First-principles data

compound & symmetry & case & theory & remark & result & experiment \\
\hline
disodium triselenide (Na$_2$Se$_3$) & Cmc2$_1$, orthorhombic & (110) slab, 5.8 Å thick film & PBEsol & - & surface energy γ 0.22 J/m² & - \\
SnMoS4 & P-6m2 & neutral Sn interstitial, 24-atom cell & LDA & - & maximum atom-resolved spin moment 0.000 μB & - \\
Ca$_3$NP & Pm$\bar{3}$m, cubic & - & r2SCAN+rVV10 & - & hole conductivity effective mass (directional harmonic mean) 0.285 m₀; shear modulus (VRH average) 57.29 GPa; VRH Young's modulus 133.9 GPa; stiffness matrix element C11 161.5 GPa; stiffness matrix element C12 20.40 GPa; stiffness matrix element C44 49.83 GPa & - \\
HfTi$_2$N$_3$ & P$\bar{3}$m1, trigonal & - & PBE & - & density of states N(E) averaged over approximately E$_F$ ± 0.4 eV 0.379 states/eV per atom & - \\
2H-molybdenum(IV) telluride & - & $\mathrm{O_{i}}^{0}$ defect, 24-atom simulation cell & PBE & - & calculated widest gap in the density of states around E$_F$ 0.441 eV; calculated E$_{gap}$ (HOMO-LUMO) 0.441 eV & undoped MoTe2 (2H, P63/mmc): band gap = 1.0 eV (indirect, bulk) \\
PtNiAl2 & I4/mmm & (100) surface, 10.4 Å film & PBEsol & - & work function φ 4.82 eV & - \\
InAlN$_2$ & Pna2$_1$, orthorhombic & - & PET-OMat-S (machine-learned potential) & - & V/N 13.1 Å^3/atom & - \\
(010)-oriented BaNCSCl surface & P2$_1$/m, monoclinic & 9.1 Å thick film & PBEsol+D3(BJ) & - & valence band maximum below the vacuum level 5.71 eV & - \\
HFeSe$_2$ & Pnma, orthorhombic & - & SevenNet-0 (machine-learned potential) & without LO-TO splitting & highest phonon wavenumber at q = 0 (without LO–TO splitting) 1819 1/cm & - \\
alpha-stannous selenide & - & sheet, 1-layer & r²SCAN & doubtful: it includes the strain energy of another functional's geometry & formation energy per atom -0.38 eV atom⁻¹ & - \\
(001)-oriented pyrite-type cobalt diselenide surface & - & 5.8 Å thick film & PBE & - & calculated bandgap 0.33 eV & bulk CoSe2 (pyrite, Pa-3): band gap = 0 eV (a metal, no gap) \\
Pd$_2$PtCo$_3$O$_6$ & - & (100) film, thickness: approx. 13 Å, indexing: ordered cell, substitution: S for outermost O & PBE & - & density of states N(E) averaged over approximately E$_F$ ± 0.2 eV 0.360 states/eV per atom & - \\